With DD-r²SCAN, we obtain for a vacancy–La defect pair (V_O–La_Hf) in monoclinic HfO2 (on O bonded to 3 Hf at 2.08 Å on average, magnetization 1 μB per cell at charge 0 and 0 μB per cell at charge -1) (remark: such values missed their lab check) a structural relaxation energy of the q = 0 state from the atomic positions of the q = -1 state of 0.98 eV, a dimensionless Huang–Rhys coupling constant S for the defect relaxing in charge state 0 from its charge -1 geometry of 29, a ħΩ (charge 0, 0/-1 configuration coordinate) of 28 meV, a structural relaxation energy of the q = -1 state from the atomic positions of the q = 0 state of 0.93 eV, a dimensionless Huang–Rhys coupling constant S for the defect relaxing in charge state -1 from its charge 0 geometry of 28 and a ħΩ (charge -1, 0/-1 configuration coordinate) of 26 meV.